First-principles data

(0001)-oriented Sc₂Mg₃Si₃ surface in P6₃/mcm, hexagonal by r2SCAN meta-GGA -> work function φ 3.08 eV
(101̄1)-oriented Fe₂Al surface in P3̄m1, trigonal by r2SCAN meta-GGA -> work function φ 4.05 eV
(110)-oriented ScAg₃Hg₄ surface in Im3̄m, cubic by r2SCAN meta-GGA -> work function φ 3.89 eV
MoPt2 in Immm, (013) surface by r2SCAN meta-GGA -> work function φ 5.06 eV